Simulation summary

PBEsol with a finer k-mesh on r2SCAN+rVV10 geometries predicts that a shorted capacitor of wurtzite AlN (0001) between RhAl(110) electrodes (8 cation planes thick, CsCl-type RhAl strained to fit the film, abrupt single-domain model, polarized from bottom to top, with one N vacancy in the outermost layer at the top interface, one per 83 Å², neutral cell) (remark: not checked against measurements; the electrode is strained by up to 6.4%) has a vacancy formation energy (relative to N2 at 0 K, uncorrected) of 3.13 eV.